DFT results

1. SiC (Cmmm, orthorhombic), -0.8% biaxial strain parallel to (001): r2SCAN+D3(BJ) lowest zone-center optical phonon frequency (negative if imaginary) 249.6 cm^-1
2. MgLaSn (P4/nmm, tetragonal): PBEsol density of states N(E) averaged over approximately E_F ± 0.2 eV 0.875 states/eV per atom, modulus of rigidity (Hill average) 29.30 GPa, VRH Young's modulus 74.76 GPa, elastic stiffness coefficient c11 99.07 GPa, elastic stiffness coefficient c12 33.72 GPa, elastic stiffness coefficient c13 39.61 GPa
3. Zn2GaAl3O8 (R-3m), -1.2% biaxial strain in the (0001) plane: HSE06+BSE BSE refractive index at 589 nm 1.875
4. LiBrF2 (R-3m, rhombohedral): PBEsol (remark: without LO-TO splitting) maximum zone-center phonon frequency (no LO-TO splitting) 477 cm^-1